Calculated properties

Crystal	Space group	lab value	Theory	Formation enthalpy [eV per atom]
monoclinic Co3Mn4O14	No. 5	-	r2SCAN+U+rVV10	-1.34
monoclinic ordered W0.5Mo0.5O3	No. 4	-	r2SCAN+U+rVV10	-2.04
orthorhombic zinc oxide	No. 59	ZnO (P63mc): formation enthalpy = -83.17 kcal/mol (powder, 298 K, inactive, BET 0.5 m2/g)	r²SCAN	-1.55
triclinic MoAs23Te24Se23Br	No. 1	-	r2SCAN+rVV10	-0.04
tetragonal Zr7RhInAl	No. 123	-	r²SCAN	-0.39
cubic CaNiGe3	No. 223	-	r²SCAN	-0.35
monoclinic MnCo3B4	No. 6	-	r²SCAN	-0.28
KBa5Po(BO3)3	P63mc	-	HSE	-2.66
rhombohedral Ti6Ir2C5	No. 166	-	r²SCAN	-0.85
monoclinic Y4Ga2O9	No. 14	-	HSE	-3.14
tetragonal YAg3	No. 139	-	r²SCAN	-0.21
orthorhombic ScZr2VN4	No. 65	-	r²SCAN	-1.85